[DFT-PBEsol] ordered Hf0.5Zr0.5N (P-6m2), neutral N_i center, relative to the pure elements, supercell of 36 atoms: formation energy = 2.83 eV
[WC] ordered W0.8Mo0.2N (Amm2): formation energy = -0.53 eV/atom
[EAM (force field)] FeCoNi2 (P4mm): volume = 11.1 Å³/atom
[DFT-PBEsol] ordered Mg0.2Zn0.8O (I-4) (remark: without LO-TO splitting): highest zone-center phonon frequency = 539 cm-1
[PBE+U] ordered Zr0.5Ti0.5O2, (100)-oriented film, around 8 angstroms thick, outermost oxygen swapped out for selenium: electron affinity = 4.18 eV
[DFT-PBE] ordered Zr0.5Ti1.5S3O (Amm2) (remark: doubtful: the cell and its end members may not have kept one structure): energy of mixing from ZrTi3O8 and ZrTi3S8 in the Cmmm structure = 82.04 meV/atom
[PBE+D3(BJ)] CdCl2-type CdBr2 (R-3m), sheet, 3 layers: ionization energy = 7.20 eV
[PBEsol+D3] (110)-oriented zincblende mercuric selenide surface, 10.9 Å slab: ionization energy = 5.17 eV; vs measured: HgSe (F-43m): ionisation energy 5.8 eV (photoelectric threshold)
[HSEsol] TiSiN2O (P1): computed widest gap near the Fermi level = 3.904 eV, computed gap between filled and empty levels = 3.904 eV
[PBEsol+D3(BJ)] silver bismuth disulfide (R-3m), neutral Ag_Bi center, relative to the pure elements, supercell of 28 atoms (remark: doubtful: it includes the strain energy of another functional's geometry): formation energy = 2.08 eV
[DFT-PBE] CrMnAs2, (010)-oriented film, ≈12-Å-thick layer with the outermost Cr substituted by Mo, indices in the ordered crystal's lattice basis: work function = 3.62 eV
[DFT-PBEsol] (001)-oriented NiAl5 surface (P2/m), 12.9 Å slab (remark: doubtful: the cells may differ in a second way, such as a distortion that only some of them made, so their differences needn't come from the stated change): work function = 4.11 eV
[vdW-DF2] δ-gallium(II) selenide, 2D sheet, 1L: ionization energy = 5.97 eV; vs measured: GaSe (phase not stated): ionisation energy 5.4 eV
[DFT-PBEsol] (001)-oriented tetragonal tungsten disilicide surface (I4/mmm), 15.7 Å slab: work function = 4.52 eV; vs measured: WSi2 (I4/mmm): work function 4.7 eV (300 K)
[DFT-PBE] AgCuIn2Te4 (I-4), Pb substituting for In (site 1 of 2), 1 in 8 (remark: doubtful): net spin moment of the cell = 0.493 μB, largest spin moment on one atom = 0.037 μB
[vdW-DF-cx] (11-20)-oriented GaBN2 surface (P3m1), 4.3 Å slab: ionization energy = 5.18 eV
[DFT-PBEsol] cobalt triphosphide (Im-3), Cu_Co center, 1 out of 8: substitution energy = 2.92 eV
[DFT-PBE] V2CN (P4/mmm), (110) surface, 10.3 Å film: mean distance to the nearest neighbour = 2.008 Å, distance between the film's outermost nuclei = 8.500 Å, shortest distance between two atoms = 1.915 Å
[HSEsol] (11-20)-oriented ordered Sn0.25Si0.75 surface (P3m1), d_slab = 10.0 Å, hydrogen termination: computed band gap = 1.67 eV
[DFT-PBEsol] TaIrCo2 (P4/mmm), neutral Co_Ta center, 32-atom host supercell: density of states within about 0.4 eV of the Fermi level = 1.004 states/eV per atom, spin polarisation near the Fermi level = -5.33 %, largest spin moment on one atom = 1.972 μB
[DFT (LDA)] HfZrCoNi3Si4 (P2) (remark: doubtful: it includes the strain energy of another functional's geometry): formation energy = -0.87 eV/atom
[DFT-PBE] (010)-oriented In5GaAs6 surface (Cm), 13.0 Å slab: mean distance to the nearest neighbour = 2.599 Å, distance between the film's outermost nuclei = 11.49 Å, shortest distance between two atoms = 2.497 Å
[DFT-PBE] WTeO6 (R-3), Mo substituting for W, under +1% of biaxial strain in the (0001) plane (on the ordered crystal's own axes), 1 in 4: computed widest gap near the Fermi level = 1.437 eV, computed gap between filled and empty levels = 1.437 eV
[DFT (LDA)] Co4CuAg3 (P-6m2): density = 10.26 g/cm³, mean distance to the nearest neighbour = 2.531 Å, lattice constant a = 5.192 Å, lattice constant c = 4.320 Å, mean distance from Ag to its 12 nearest neighbours = 2.622 Å, mean distance from Cu to its 12 nearest neighbours = 2.587 Å